Q: What does LDA give for the (111) surface plane of melilite-type Y2Be2SiO7 (remark: may be polar)?
A: The surface energy is 1.75 J/m².

Q: What does r²SCAN give for CNS2F5 in #2?
A: The electronic permittivity by r2SCAN is 2.36.